Computed values

HSE06-D3(BJ)//r2SCAN+rVV10 gives the reaction O-SiH2(OH)* + H2O → O-SiH(OH)2* + H2 (co-reactant's ligand exchange; following O-H* + SiH2(NEt2)2 → O-SiH2(NEt2)* + HNEt2 and then O-SiH2(NEt2)* + H2O → O-SiH2(OH)* + HNEt2; the grafted Si is bonded to one O of the surface) on (101) surface of α-cristobalite SiO2 with 4.9 Q³ silanols per nm² (1.63 nm² cell) a lowest unoccupied level of the slab (after the step, with any gaseous product gone, relative to vacuum) of -1.31 eV. r2SCAN+rVV10 predicts that the etch step (*N)SiF3 + COF2(g) → *N(COF) + SiF4(g) (COF2 breaking the last Si-N back bond; once the site has reacted with 2 HF) on β-Si3N4(0001) slab covered with 6.0 F/nm² and 6.0 NH/nm² (1.50 nm² cell) (remark: one edge is a state of the slab's back) has a lowest unoccupied level of the slab (after the step, with any gaseous product gone, relative to vacuum) of -1.90 eV.